DFT results

hydrogen interstitial (H_i) in a-In-Sn-Zn-O with In:Sn:Zn = 1:1:1, 150-atom sample no. 3, Fermi level at the conduction band minimum, against ½H2 by HISS (remark: a learned potential made the glass; not checked against measurements) -> formation energy at the most stable site (charge +1) -0.99 eV, formation energy at the most stable site (charge -1, counting only the hydride at -1) 0.54 eV
hydrogen interstitial (H_i) in a-In-Ga-Mg-O with In:Ga:Mg = 1:1:1, 154-atom sample no. 1, Fermi level at the conduction band minimum, against ½H2 by HSE06 (relaxed in HSE06) (remark: a learned potential made the glass; not checked against measurements; corrected for the glass's own relaxation) -> formation energy at the most stable site (charge +1) -0.82 eV
V_O in a-In-Zn-O (In:Zn = 5:1), 174-atom sample no. 5, Fermi level at the conduction band minimum, against ½O2 by HSE06 (remark: a learned potential made the glass; not checked against measurements; corrected for the glass's own relaxation) -> formation energy at the most stable site (charge +2) 1.01 eV
H_int in a-InGaSnZnO, In:Ga:Sn:Zn = 2:1:1:2, 145-atom sample no. 2, Fermi level at the conduction band minimum, against ½H2 by HSE06 (remark: a learned potential made the glass; not checked against measurements; the trap may ionise in a larger cell) -> formation energy at the most stable site (charge -1, as a hydroxyl beside two trapped electrons) 0.44 eV
H at an interstitial site in a-SnO2, 156-atom sample no. 4, Fermi level at the conduction band minimum, against ½H2 by DD-PBE0 (remark: a learned potential made the glass; not checked against measurements; includes a lasting rearrangement of the glass) -> formation energy at the most stable site (charge -1, as a hydroxyl beside two trapped electrons) -1.19 eV
a-In-Ga-O (In:Ga = 3:1) containing an H_i defect, 180-atom sample no. 4, Fermi level at the conduction band minimum, against ½H2 by HSE06 (relaxed in HSE06) (remark: a learned potential made the glass; not checked against measurements; corrected for the glass's own relaxation) -> formation energy at the most stable site (charge +1) -1.19 eV
hydrogen interstitial (H_i) in a-In-Ga-Sn-O with In:Ga:Sn = 4:1:1, 155-atom sample no. 6, Fermi level at the conduction band minimum, against ½H2 by r2SCAN (remark: a learned potential made the glass; not checked against measurements; the trap may ionise in a larger cell; includes a lasting rearrangement of the glass) -> formation energy at the most stable site (charge -1, as a hydroxyl beside two trapped electrons) 0.24 eV
interstitial H in amorphous In-Hf oxide (In:Hf = 5:1), 155-atom sample no. 1, Fermi level at the conduction band minimum, against ½H2 by HISS (remark: a learned potential made the glass; not checked against measurements) -> formation energy at the most stable site (charge +1) -0.84 eV, formation energy at the most stable site (charge -1, counting only the hydride at -1) 0.57 eV, formation energy at the most stable site (charge -1, as a hydroxyl beside two trapped electrons) -0.05 eV
a-In-W-O (In:W = 5:1) containing an H_i defect, 165-atom sample no. 3, Fermi level at the conduction band minimum, against ½H2 by HSE06 (remark: a learned potential made the glass; not checked against measurements) -> formation energy at the most stable site (charge +1) -0.74 eV, formation energy at the most stable site (charge -1, counting only the hydride at -1) 0.40 eV, formation energy at the most stable site (charge -1, as a hydroxyl beside two trapped electrons) -0.61 eV
V_O in a-In-Ga-Zn-O (In:Ga:Zn = 2:1:1), 171-atom sample no. 5, Fermi level at the conduction band minimum, against ½O2 by HSE06 (remark: a learned potential made the glass; not checked against measurements) -> formation energy at the most stable site (charge +2) 1.89 eV
a-Sn-Zn-O (Sn:Zn = 1:1) containing an H_i defect, 155-atom sample no. 1, Fermi level at the conduction band minimum, against ½H2 by DD-PBE0 (remark: a learned potential made the glass; not checked against measurements; includes a lasting rearrangement of the glass) -> formation energy at the most stable site (charge -1, as a hydroxyl beside two trapped electrons) -0.71 eV
interstitial H in amorphous In-Ga-Zn oxide (In:Ga:Zn = 1:2:1), 171-atom sample no. 4, Fermi level at the conduction band minimum, against ½H2 by HISS (remark: a learned potential made the glass; not checked against measurements) -> formation energy at the most stable site (charge -1, counting only the hydride at -1) 0.31 eV, formation energy at the most stable site (charge -1, as a hydroxyl beside two trapped electrons) 0.00 eV